DFT results

Q: What does DFT-r2SCAN give for LiAl3GeSb2 [Imm2] (temperature: 300, carriers: holes, doping: 19)?
A: The effective polar phonon energy is 39 meV and the longitudinal (P-wave) modulus fed into AMSET is 110 GPa.

Q: What does DFT-r2SCAN give for cubic NiAlSi [F-43m] (spin-orbit: if heavy)?
A: The line resistivity at 8 nm linewidth and 300 K (square cross-section, r2SCAN with any spin-orbit coupling correction) is 15.6 uOhm cm.

Task: estimate the DFT-r2SCAN result for the monoclinic ordered AgGeSbSe2.5S0.5(001) surface [Pc].
Answer: surface energy 0.3 J/m²

Task: estimate the HSEsol result for orthorhombic BeGa2O4 [Pnma].
Answer: calculated Eg (direct) 4.95 eV, D_calc 4.68 g/cm³ and energy above the lowest-energy combination of other phases 46 meV/atom

Q: What does DFT-r2SCAN give for the orthorhombic ScWB4(221) surface [Cmmm]?
A: The surface energy is 2.3 J/m².

Task: estimate the r2SCAN+rVV10 result for the cubic Ta3Ir4In2Sb3(100) surface [P-43m].
Answer: valence band maximum below the vacuum level 4.5 eV

Q: What does DFT-r2SCAN give for the orthorhombic AuSi2As2P(100) surface [Cmc2_1]?
A: The valence band maximum below the vacuum level is 5.3 eV.

Task: estimate the DFT-r2SCAN result for the tetragonal HfCuSi(112) surface [I4/mmm].
Answer: surface energy 1.8 J/m²

Q: What does DFT-r2SCAN give for HfNb4C4N [I4/mmm]?
A: The volume per atom is 11 Å3/atom.

Q: What does DFT-r2SCAN give for monoclinic Na2GeS3 [P2_1/c]?
A: The ΔHf is -1.0 eV/atom.

Q: What does Boltzmann equation in r2SCAN give for monoclinic ordered CsRb0.5K0.5HfMoN4 [P2_1]?
A: The mean phonon Γ/ω (r2SCAN, 300 K) is 12.5 %.

Task: estimate the DFT-HSE06 result for monoclinic ZrTeSe2 [P2_1/c].
Answer: calculated Eg (direct) 1.30 eV and calculated E_gap with SO coupling 1.01 eV

Q: What does r2SCAN+rVV10 give for tetragonal Ta3N4 [I4/mmm]?
A: The volume per atom is 11 Å3/atom.

Task: estimate the DFT-r2SCAN result for rhombohedral Lu2Cu3Zn8Al6 [R-3m].
Answer: resistivity ρ at 300 K 15 uOhm cm

Task: estimate the r2SCAN+rVV10 result for orthorhombic KCuThS3 [Cmcm].
Answer: volume per atom 24 Å3/atom

Q: What does isotropic Eliashberg theory in r2SCAN give for Sr3AuSn3 [C2/m]?
A: The superconducting critical temperature Tc from the isotropic Eliashberg equations is 0.0 K.

Q: What does r2SCAN+rVV10 give for monoclinic ordered Ga0.875Al0.125Sb0.5As0.5 [Pm]?
A: The ΔHf is -0.3 eV/atom.

Q: What does DFT-r2SCAN give for the (010) surface of wolframite-type ScTaO4 [P2/c]?
A: The valence band maximum below the vacuum level is 7.3 eV.

Q: What does r2SCAN+U give for monoclinic AlTiB2O6 [C2/c]?
A: The ΔHf is -3.0 eV/atom.

Q: What does DFT-r2SCAN give for the tetragonal Fe7Ni8Ga(100) surface [I4/mmm]?
A: The surface energy is 2.4 J/m².

Q: What does r2SCAN+rVV10 give for the orthorhombic Ba2IrB(010) surface [Cmcm]?
A: The surface energy is 0.2 J/m².

Task: estimate the DFT-r2SCAN result for rhombohedral Mg3IrO6 [R-3].
Answer: phonon mean free path at 50% cumulative lattice thermal conductivity at room temperature (BTE, r2SCAN) 42.8 nm, four-phonon contribution to the total scattering rate of heat-carrying phonons at room temperature (BTE, r2SCAN) 4.9 % and ratio of lattice thermal conductivity to coefficient of linear thermal expansion at room temperature (r2SCAN) 0.59 MW/m

Task: estimate the DFT-r2SCAN result for hexagonal LaGaC3 [P6/mmm].
Answer: ΔHf -0.4 eV/atom

Task: estimate the r2SCAN+D4 result for the tetragonal ordered Hf1.5Ti0.5Te(001) surface [P4mm].
Answer: surface energy 0.2 J/m²

Q: What does r2SCAN+rVV10 give for rhombohedral AgVO3 [R3c]?
A: The D_calc is 6.25 g/cm³, the energy above the lowest-energy combination of other phases is 76 meV/atom and the cohesive energy per atom is 5.14 eV/atom.
In the lab, AgVO3 (orthorhombic) shows a density of 5200 kg/m³.

Task: estimate the r2SCAN, from the optical spectrum result for WMn2 [P63/mmc].
Answer: intraband plasma frequency 2.00 eV

Q: What does DFT-HSE06 give for monoclinic Al4Ti3O12 [C2/m]?
A: The calculated Eg (direct) is 4.21 eV, the D_calc is 3.78 g/cm³ and the energy above the lowest-energy combination of other phases is 22 meV/atom.

Q: What does r2SCAN+U give for BaCr2VO6 [Cmc21]?
A: The elastic shear modulus is 48 GPa and the Young's modulus of elasticity is 125 GPa.

Task: estimate the DFT-HSE06 result for trigonal InGa5N6 [P31m].
Answer: ΔHf -0.4 eV/atom

Q: What does DFT-r2SCAN give for orthorhombic TaVNiB2 [Imm2]?
A: The ΔHf is -0.7 eV/atom.

Task: estimate the DFT-HSE06 result for monoclinic Cu2ZnGe5P8 [C2].
Answer: calculated energy band gap 0.6 eV

Task: estimate the strained cells' levels (r2SCAN, without spin-orbit coupling) result for GaSb (temperature: 600, bands: hse06, carriers: electrons, doping: 19).
Answer: deformation potential Ξ of the conduction band 7.9 eV